Computed values

wurtzite-phase Al$_{0.67}$Sc$_{0.33}$N(0001) layer between two platinum (110) contacts held at the same potential, 8 cation layers, ordered zigzag chains of the minority cation, mismatch taken up by straining the fcc Pt, abrupt interfaces, no domain walls by r2SCAN+rVV10 (remark: the same calculation in HSE06 missed its lab check; the electrode is strained by up to 6.5%) → electron SBH at the interface on the tail side of the polarization vector 1.97 eV, Φ$_n$ (P pointing toward the interface) 1.81 eV, Φ$_p$ (P pointing away from the interface) 1.24 eV, p-type Schottky barrier with polarisation pointing towards the interface 1.40 eV
orthorhombic (Pca2_1) HfO$_2$(001) ferroelectric capacitor with Ir(111) electrodes at zero bias, thickness 8 cation planes, fcc-Ir strained in plane to the ferroelectric, atomically sharp interfaces, monodomain, polarization with respect to the cubic fluorite phase by PBEsol on r2SCAN+rVV10 geometries (remark: the same calculation in HSE06 missed its lab check; the electrode is strained by up to 6.4%) → electron SBH at the interface on the tail side of the polarization vector 2.53 eV, Φ$_n$ (P pointing toward the interface) 2.58 eV, Φ$_p$ (P pointing away from the interface) 1.85 eV, p-type Schottky barrier with polarisation pointing towards the interface 1.81 eV